Calculated properties

Sc2MgIr4Ga (P4/mmm, No. 123) was studied in DFT (r2SCAN), where its elastic stiffness C11 equals 314 GPa, its elastic stiffness C12 equals 118 GPa, its elastic stiffness C13 equals 137 GPa, its elastic stiffness C33 equals 290 GPa, its elastic stiffness C44 equals 97.7 GPa and its elastic stiffness C66 equals 76.9 GPa. Within DFT (r2SCAN), NbZn13 (C2/m, No. 12) is found to have an interband imaginary permittivity ε″ at 0.5 eV of 74, an interband imaginary permittivity ε″ at 0.75 eV of 60, an interband imaginary permittivity ε″ at 1 eV of 47, an interband imaginary permittivity ε″ at 1.25 eV of 46, an interband imaginary permittivity ε″ at 1.5 eV of 39 and an interband imaginary permittivity ε″ at 2 eV of 32.